{"formula": "RuAlGa", "sg": "Fdd2", "xc": "SCAN", "remark": "doubtful: it includes the strain energy of another functional's geometry", "mixing energy relative to RuAl2 and RuGa2 in the Fddd structure [meV/atom]": -25.11}